When a pair made of a silicon-for-aluminum substitution and an oxygen-for-nitrogen substitution in AlN (charge -1, spin 1/2, about Cs symmetry, nucleus: Al with 4 N at 1.88 to 1.90 Å, 3.26 Å from the atom with the most spin, mean of 2 alike) is calculated with DD-PBE0 on HSE06 geometries, the aluminum-27 nuclear quadrupole coupling eQV_zz/h is 2.22 MHz and the site spin magnetisation (Voronoi-cell integration) is 0.011 electrons.